With r2SCAN+rVV10, we obtain for Cs2Dy2US6 (space group C2/m) a U-site m_spin magnitude (incl. SOC, excl. 4f moments) of 1.80 Bohr magnetons.
Calculations on Ni2TmSbO6 (space group R3) with r2SCAN+U yield a Ni-site m_spin magnitude (incl. SOC, excl. 4f moments) of 1.69 Bohr magnetons.
Calculations on Os2Pm3O10 (space group C2/m) with DFT (r2SCAN) yield an Os-site m_spin magnitude (incl. SOC, excl. 4f moments) of 0.50 Bohr magnetons.
With DFT (r2SCAN), we obtain for OsPr3O7 (space group Cmcm) an Os-site m_spin magnitude (incl. SOC, excl. 4f moments) of 1.29 Bohr magnetons.
With DFT (r2SCAN), we obtain for Sm3OsO7 (space group Cmcm) an Os-site m_spin magnitude (incl. SOC, excl. 4f moments) of 1.27 Bohr magnetons.
With DFT (r2SCAN), we obtain for double perovskite IrPr2NaO6 an Ir-site m_spin magnitude (incl. SOC, excl. 4f moments) of 0.74 Bohr magnetons.
With DFT (r2SCAN), we obtain for B2 HgPr a Pr-site m_spin magnitude (incl. SOC, excl. 4f moments) of 0.23 Bohr magnetons and a net spin magnetisation M_spin of the non-4f electrons with SOC of 0.49 μB per formula unit.